Computed values

Within HSE06, Bi on the Mo site (next to 4 S and 2 Se) in Mo3S5Se5Ta2 [P1] (on 1 of 6 sublattice sites) is found to have a density of states within about 0.4 eV of the Fermi energy of 0.293 states/eV per atom.

Within PBEsol+SOC, Ru on the Co site (site 2 of 4) in Co7Rh3 [P-6m2] (dopant: Ru, 14.3%) is found to have a density of states within about 0.4 eV of the Fermi energy of 1.268 states/eV per atom, a total spin magnetic moment of the cell of 11.04 μ_B, a largest on-site spin moment of 1.778 μ_B and a maximum absolute local orbital moment of 0.092 μ_B.

A neutral missing Pt atom (next to 4 Pt, 4 Ta and 4 Zn) in Pt4TaZn3 [P4/mmm] (32-atom simulation cell) was studied in r2SCAN+SOC, where its density of states within about 0.4 eV of the Fermi energy equals 0.355 states/eV per atom.

Within HSE06, Ba2BiO6Yb [R-3] is found to have a density of states within about 0.4 eV of the Fermi energy of 0.251 states/eV per atom.

Nb3Ta4V [P4/mmm] was studied in r2SCAN, where its density of states within about 0.4 eV of the Fermi energy equals 1.377 states/eV per atom.

Within HSE06, TiCu2Ag2Al [Amm2] is found to have a density of states within about 0.4 eV of the Fermi energy of 0.256 states/eV per atom.

AlPt6Sc [P4/mmm] was studied in HSE06, where its density of states within about 0.4 eV of the Fermi energy equals 0.461 states/eV per atom.

Within r2SCAN+SOC, a neutral Y vacancy (next to 1 As, 2 P and 3 Se) in Y4AsPSe2 [P2/m] (32-atom cell) is found to have a density of states within about 0.4 eV of the Fermi energy of 0.271 states/eV per atom.

NbSi2Zr2 [P4/mbm] was studied in HSE06, where its density of states within about 0.4 eV of the Fermi energy equals 0.374 states/eV per atom.

Ge on the C site (site 2 of 2) in C4NZr5 [C2/m] (on 1 of 12 sublattice sites) was studied in r2SCAN, where its density of states within about 0.4 eV of the Fermi energy equals 0.187 states/eV per atom.

Within r2SCAN+SOC, Ca3Co4Si4 [I-42m] is found to have a density of states within about 0.4 eV of the Fermi energy of 0.525 states/eV per atom.

Within BEEF-vdW, a neutral V vacancy in VW2CN2 [P-6m2] (24-atom cell) is found to have a density of states within about 0.4 eV of the Fermi energy of 0.353 states/eV per atom.